Computed values

formula & space group & case & theory & remark & ΔE_sub [eV] \\
\hline
Ge3Se3SnTe & R3m & Sb atom occupying a Sn lattice site (SbSn), substituted fraction x = 1/4 & hybrid DFT (HSE06) & doubtful: it includes the strain energy of another functional's geometry & 1.34 \\
FeSi-type RuSi & P213 & Te substituting for Ru, 1 in 16 & DFT (r2SCAN) & doubtful & 5.69 \\